First-principles data

According to r2SCAN+rVV10, AuRbSe3U (Cmcm) has a site moments (Au) of -0.04 μB and a site moments (U) of 2.04 μB.
At the r2SCAN level, MnN3Np2 (Immm) shows a calculated band gap of 0.00 eV.
At the r2SCAN level, BLi2S4Sb (Pmn2_1) shows a nearest neighbours (B–S) of 1.91 Å, a nearest neighbours (Li–S) of 2.43 Å and a nearest neighbours (Sb–S) of 2.46 Å.
According to r2SCAN+rVV10, BeCs2K2P2 (R-3m) has an energy of formation of -0.51 eV per atom.